Calculated properties

Crystal, Case, Method, Remark, "Average formation energy per adsorbate at a coverage of 0.6 nm⁻², relative to gas-phase NH3 and H2 [eV]", "Average formation energy per adsorbate at a coverage of 2.5 nm⁻², relative to gas-phase NH3 and H2 [eV]", "Average formation energy per adsorbate at a coverage of 5.1 nm⁻², relative to gas-phase NH3 and H2 [eV]"
an adlayer of NH2 on Si-terminated MnP-type RhSi(011) (axes b < a < c), 1.58 nm² cell, rev-vdW-DF2, not checked against measurements, -0.89, -0.83, -0.80